Calculations on Fe13Co2 (C2/m) with DFT (r2SCAN) yield a second-highest principal plasma energy divided by the highest of 1, a flat-surface solar absorptance of 39 %, a daylight transmittance at a film thickness of 10 nm of 24 %, a plasmonic figure of merit −ε′/ε″ at 633 nm of 0.08, a power reflection coefficient at 633 nm of 55 % and a 633 nm reflectivity contrast between light polarizations of 1 points.
With DFT (r2SCAN), we obtain for Zr5BN4 (I4/m) a second-highest principal plasma energy divided by the highest of 0.81, a flat-surface solar absorptance of 40 %, a daylight transmittance at a film thickness of 10 nm of 57 %, a plasmonic figure of merit −ε′/ε″ at 633 nm of 0.47, a power reflection coefficient at 633 nm of 45 % and a 633 nm reflectivity contrast between light polarizations of 1 points.